BaMnS2 (Pnma): calculated and measured properties

Density: calculated: r2SCAN meta-GGA 4.19 g/cm³; r2SCAN+rVV10 4.26 g/cm³ | measured: 4.19 g/cm³ (SrZnO2 type, X-ray diffraction)